DFT results

[r²SCAN] α-C2SH (Ca2SiO3(OH)2): hull distance = 0.0 meV/atom, atomization energy per atom = 5.42 eV per atom, ρ = 2.74 g/cm3 [expt.: density = 2.8 g/cm³ (α-dicalcium silicate hydrate, orthorhombic)]
[r²SCAN] trigonal La2LuS3 (space group P-3m1, No. 164): abs. cross section per particle volume (small sphere in water, 400–700 nm) = 52 μm²/μm³, abs. cross section per particle volume (small sphere in water, 700–1350 nm) = 6.4 μm²/μm³
[r²SCAN with spin–orbit coupling] monoclinic Cs2RbGaO3 (space group C2/m, No. 12): r²SCAN energy gap with spin-orbit interaction = 3.30 eV
[r²SCAN] rhombohedral SrPdCu2Ga4 (space group R-3m, No. 166): nearest-neighbour bond length d(Cu–Ga) = 2.49 Å, nearest-neighbour bond length d(Pd–Ga) = 2.64 Å, nearest-neighbour bond length d(Sr–Ga) = 3.22 Å
[r²SCAN+U] rhombohedral Co2PdRhO6 (space group R3, No. 146): hull distance = 76 meV/atom, ρ = 7.02 g/cm3
[r²SCAN] rhombohedral Mg13Ir3 (space group R-3c, No. 167): enthalpy of formation = -0.26 eV per atom
[r²SCAN shifted to the HSE06 gap] monoclinic SrZr(PO4)2 (space group C2/m, No. 12): static refractive index n(0) = 1.68, electronic dielectric constant = 2.82, index of refraction n for 589 nm light = 1.70, birefringence Δn at long wavelengths = 0.047, refractive-index anisotropy at 589 nm = 0.050, Abbe number = 54
[r²SCAN+U] monoclinic Ca2YWO6 (space group C2/m, No. 12): Y 4d PDOS per atom integrated over occupied states = 1.3, DOS-weighted average of E − E_VBM over occupied Y 4d states = -4.67 eV, W 5d PDOS per atom integrated over occupied states = 3.2, DOS-weighted average of E − E_VBM over occupied W 5d states = -5.26 eV, O 2p PDOS per atom integrated over occupied states = 5.1, DOS-weighted average of E − E_VBM over occupied O 2p states = -4.09 eV
[r²SCAN] InSn3 (space group Immm): spectral reflectance R(λ) at 450 nm = 87 %, spectral reflectance R(λ) at 550 nm = 86 %, spectral reflectance R(λ) at 633 nm = 83 %, spectral reflectance R(λ) at 650 nm = 83 %
[r²SCAN] orthorhombic Pd5Zn6 (space group Immm, No. 71): nearest-neighbour bond length d(Pd–Zn) = 2.57 Å
[r²SCAN] orthorhombic Ba5AlRh2O11 (space group Pnma, No. 62): enthalpy of formation = -2.40 eV per atom
[r²SCAN] Zr2Ti2BiAs (space group I4mm): average Zr Bader charge = 1.15 e, average Ti Bader charge = 0.70 e, average Bi Bader charge = -1.74 e, average As Bader charge = -1.96 e
[r²SCAN] orthorhombic Mg5In3 (space group Cmmm, No. 65): g(E_F) = 0.37 per eV per atom
[r²SCAN] tetragonal La4Pd12P (space group I4mm, No. 107): enthalpy of formation = -0.88 eV per atom
[r²SCAN] CrFe14Si (space group Cmmm): volume per atom = 11.7 Å³/atom
[r²SCAN] orthorhombic FeZnGe (space group Pmmm, No. 47): real permittivity ε′ at 633 nm = 14, imaginary part of the dielectric constant at a wavelength of 633 nm = 23